Calculated properties

hydroxylated wurtzite ZnO(10-10), with 3.0 terminal OH, 3.0 bridging OH and 3.0 H2O per nm², surface O atom (bonded to H and 3 Zn; donating an H bond to O; 1.7 Å below the adsorbate-free surface's top heavy atom) beside reacted acetic acid (split into C2H3O2 (on Zn) and H (on O)), coverage 0.75 per nm² | r²SCAN+rVV10 (remark: other products may be lower) | O–H bond length 1.01 Å | length of the shortest oxygen–zinc bond 1.97 Å | O-Zn bond length (max) 2.06 Å | H···A contact length of the donated hydrogen bond (A = O) 1.61 Å
OH-terminated α-cristobalite SiO2(101) bearing 4.9 single Si–OH groups per square nanometer, O atom (in C10H24N3O3W; bonded to H and O; accepting 2 H bonds from O, donating an H bond to O) of the adsorbed product of the step O-W(NtBu)2(NMe2)* + O3 → O-W(NtBu)2(NMeCH2-OOOH)* (earlier: W(NtBu)2(NMe2)2 binds at O-H and loses NMe2 as HNMe2), coverage = 0.61/nm2 | r²SCAN+rVV10 (remark: the product may have lower forms) | O–H bond length 1.00 Å | O-O bond distance 1.44 Å | shortest H···acceptor distance among hydrogen bonds accepted from O 1.77 Å | H···A contact length of the donated hydrogen bond (A = O) 1.60 Å | vertical distance above the highest heavy atom of the adsorbate-free surface 1.1 Å
hydroxylated monoclinic ZrO2(-111) surface (4.5 bridging OH/nm²), surface O atom (bonded to H and Zr, and to Ta of the adsorbate; donating an H bond to O; 0.9 Å above the adsorbate-free surface's top heavy atom) beside reacted Ta(NMe2)5 (turned into C10H31N5Ta (with H from the slab, on O)), coverage = 0.75/nm2 | r²SCAN+rVV10 (remark: other products may be lower) | O–H bond length 0.97 Å | O–Zr bond length 2.20 Å | O–Ta(ads) bond length 2.13 Å | H···A contact length of the donated hydrogen bond (A = O) 1.95 Å
bare α-Al2O3(1-102), O atom (bonded to H and C, and to Al of the surface; donating an H bond to O) of intact adsorbed MeOH, coverage 0.82 per nm² | r²SCAN+rVV10 | O–H bond length 1.03 Å | O–C bond length 1.44 Å | O(adsorbate)-Al(surface) bond distance 1.91 Å | H···A contact length of the donated hydrogen bond (A = O) 1.57 Å | vertical distance above the highest heavy atom of the adsorbate-free surface 1.4 Å
clean rutile TiO2(110), surface O atom (bonded to H and 2 Ti; level with the adsorbate-free surface's top heavy atom) beside the adsorbed product of the step MeOH → OMe* + H* (MeOH dissociates at a bond to H), coverage = 0.87/nm2 | r²SCAN+rVV10 (remark: the product may have lower forms) | O–H bond length 0.97 Å | O–Ti bond length 2.02 Å
OH-terminated amorphous HfO2 (6.7 OH nm⁻²), O atom (in C7H12HfNO; bonded to H and Hf, and to Hf of the surface) of the adsorbed product of the step O-Hf(C5H5)(NMe2)2* + H2O → O-Hf(C5H5)(NMe2)(OH)* + HNMe2 (earlier: HfCp(NMe2)3 binds at O-H and loses NMe2 as HNMe2), coverage = 0.84/nm2 | r²SCAN+rVV10 (remark: one small patch, and a learned potential made the glass; the product may have lower forms) | O–H bond length 0.96 Å | O–Hf bond length 2.09 Å | O(adsorbate)-Hf(surface) bond distance 2.17 Å | vertical distance above the highest heavy atom of the adsorbate-free surface -0.9 Å